Simulation summary

We ran HSE06 on the (11$\bar{2}$0) CdInSbSe surface in R3m, rhombohedral (d$_{slab}$ = 11.2 Å) and found that its electron affinity is 3.89 eV.
When the (100) surface of CdHg4Te5 in I-4m2 (9.2 Å film) is calculated with LDA, the electron affinity is 4.36 eV.
When the (001) Rb$_2$PdH$_2$ surface in I4/mmm, tetragonal (d$_{slab}$ = 19.0 Å) is calculated with LDA, the electron affinity is 1.23 eV.
We ran r²SCAN+D4 on the (100) surface of AgInS2 in Pna21 (10.5 Å film) and found that its electron affinity is 4.70 eV.
When the (010) Si$_5$CGe$_4$ surface in Cm, monoclinic (d$_{slab}$ = 3.7 Å) is calculated with HSE06, the electron affinity is 4.20 eV.
When the (010) Bi$_2$InS$_4$Cl surface in C2/m, monoclinic (d$_{slab}$ = 3.9 Å) is calculated with PBEsol, the electron affinity is 4.32 eV.
We ran rVV10 on a sheet of MgGeF$_4$ in P1, triclinic (2 monolayers) and found that its electron affinity is 2.20 eV.
We ran HISS on the (100) LiBaBi surface in P4/nmm, tetragonal (d$_{slab}$ = 7.5 Å) and found that its electron affinity is 2.08 eV.
When a neutral Se vacancy (site 1 of 3) in a sheet of Hf2Pt3S7Se3 (30-atom cell) is calculated with HISS+SOC (remark: doubtful), the electron affinity is 4.56 eV.
We ran r²SCAN on the (001) surface of beta-PbO2 in P42/mnm (6.8 Å film) and found that its electron affinity is 6.72 eV.
When the (100) Mg$_2$Cd$_3$S$_5$ surface in I$\bar{4}$m2, tetragonal (d$_{slab}$ = 6.1 Å) is calculated with r²SCAN, the electron affinity is 3.62 eV.
We ran HSE06 on the (100) NaBGeO$_4$ surface in I$\bar{4}$, tetragonal (d$_{slab}$ = 7.2 Å) and found that its electron affinity is 1.64 eV.
When neutral Pt on the Hf site (Pt$_{\mathrm{Hf}}$) (site 1 of 2) in a sheet of Hf$_3$PtS$_8$ (36 atoms per supercell) is calculated with vdW-DF2, the electron affinity is 5.21 eV.
We ran HSE06 on the (100) surface of Ag2InGaSe2Te2 in C2 (12.5 Å film) and found that its electron affinity is 4.90 eV.
We ran vdW-DF-C09 on the (110) BaCaZnAs$_2$ surface in Cmc2$_1$, orthorhombic (d$_{slab}$ = 12.5 Å) and found that its electron affinity is 1.39 eV.
When the (010) KBr$_2$ surface in C2/m, monoclinic (d$_{slab}$ = 9.8 Å) is calculated with vdW-DF-cx, the electron affinity is 3.86 eV.
We ran vdW-DF-cx on the (010) surface of ZnSnPSb in Cc (12.7 Å film) and found that its electron affinity is 4.50 eV.
When the (010) surface of Cr2O3 in Immm (7.7 Å film) is calculated with r²SCAN (remark: not the ground state), the electron affinity is 3.54 eV. As measured, Cr2O3 (R-3c) has an electron affinity of 3.93 eV.
We ran r²SCAN+D3(BJ)-ATM on the (100) surface of RbNa2SbO4 in I-42m (14.9 Å film) and found that its electron affinity is 3.64 eV.
We ran PBEsol+D3(BJ) on a (10-10) film of NaSrBi (film thickness ~7 Å, plane indexed on the ordered lattice, Ca replacing the outermost Sr atoms) and found that its electron affinity is 3.25 eV.
We ran mBEEF on a sheet of InNbO$_3$ in R$\bar{3}$, rhombohedral (4 monolayers) and found that its electron affinity is 3.62 eV.
We ran HSE06 on the (100) surface of SrCa4S5 in C2/m (11.6 Å film) and found that its electron affinity is 2.81 eV.
We ran optB88-vdW on a sheet of Hf$_2$Pt$_2$S$_3$Se$_5$ in Cm, monoclinic (1 ML) (remark: doubtful) and found that its electron affinity is 5.02 eV.
We ran r²SCAN+SOC on the (110) CsK$_4$H$_5$ surface in C2/m, monoclinic (d$_{slab}$ = 11.5 Å) and found that its electron affinity is 0.71 eV.
We ran r²SCAN+D4 on the (010) In$_3$Ga$_2$P$_3$Sb$_2$ surface in Cm, monoclinic (d$_{slab}$ = 8.4 Å) and found that its electron affinity is 3.87 eV.
We ran HSEsol on the (010) Ge$_2$Bi$_2$Se$_5$ surface in Cm, monoclinic (d$_{slab}$ = 11.5 Å) and found that its electron affinity is 3.73 eV.
We ran HISS on a neutral Hf-site vacancy (V$_{\mathrm{Hf}}$) in a sheet of HfSeHBr (36 atoms per supercell) (remark: doubtful) and found that its electron affinity is 5.67 eV.
We ran vdW-DF-cx on a sheet of AlTe in C2/m (1 layer) and found that its electron affinity is 2.99 eV.
When a sheet of SnGeS$_2$Se$_2$ in P2$_1$/m, monoclinic (1 ML) is calculated with EV93 (remark: doubtful), the electron affinity is 5.15 eV.
We ran r²SCAN on the (100) Cs$_2$CuAuI$_6$ surface in I4/mmm, tetragonal (d$_{slab}$ = 12.1 Å) and found that its electron affinity is 5.14 eV.
When the (11$\bar{2}$0) RbScS$_2$ surface in R$\bar{3}$m, rhombohedral (d$_{slab}$ = 7.6 Å) is calculated with LDA, the electron affinity is 2.76 eV.
When a sheet of Sr2SeBr2 in R-3m (1 layer) is calculated with HLE17, the electron affinity is 3.78 eV.